Simulation summary

When LaY2Te4 (space group Cmcm, orthorhombic) is calculated with r2SCAN+rVV10, the DOS at the Fermi level (SOC included) is 0.40 per eV per atom. We ran DFT (r2SCAN) on Hf2MnIr (space group P4/mmm, tetragonal) and found that its DOS at the Fermi level (SOC included) is 0.22 per eV per atom and its atomisation energy per atom including spin-orbit effects is 6.02 eV atom⁻¹. We ran DFT (r2SCAN) on Hf2C (space group R-3m, rhombohedral) and found that its DOS at the Fermi level (SOC included) is 0.66 per eV per atom and its atomisation energy per atom including spin-orbit effects is 7.29 eV atom⁻¹. We ran DFT (r2SCAN) on Fe4Ir2GaGe (space group P-4m2, tetragonal) and found that its DOS at the Fermi level (SOC included) is 0.55 per eV per atom. We ran DFT (r2SCAN) on TaCoNi2 (space group I4/mmm, tetragonal) and found that its DOS at the Fermi level (SOC included) is 0.40 per eV per atom and its atomisation energy per atom including spin-orbit effects is 5.55 eV atom⁻¹. When Ti6AuZn (space group Pm-3) is calculated with DFT (r2SCAN), the DOS at the Fermi level (SOC included) is 1.06 per eV per atom. When La6AuTe2 (space group P-62m, hexagonal) is calculated with r2SCAN+rVV10, the DOS at the Fermi level (SOC included) is 0.88 per eV per atom. We ran DFT (r2SCAN) on YIr2In5 (space group Immm, orthorhombic) and found that its DOS at the Fermi level (SOC included) is 0.36 per eV per atom.